{"formula": "Pt(CH₃)₂ + PH₃ → PtH(CH₃)₂(PH₂) (gas phase, oxidative addition)", "xc": "ωB97X-D3(BJ)", "Hirshfeld charge of Pt in the first reactant [e]": 0.17, "internuclear distance of the reacting P–H bond in the second reactant [angstrom]": 1.42, "Mayer bond order of the reacting P-H bond in the second reactant": 0.98, "Hirshfeld charge on P in the second reactant [e]": 0.02}
{"formula": "PtCl₂(CO)₂ + HF → PtHCl₂F(CO)₂ (gas phase, oxidative addition)", "xc": "ωB97X-D3(BJ)", "Hirshfeld charge of Pt in the first reactant [e]": 0.33, "internuclear distance of the reacting F–H bond in the second reactant [angstrom]": 0.93, "Mayer bond order of the reacting F-H bond in the second reactant": 0.97, "Hirshfeld charge on F in the second reactant [e]": -0.22}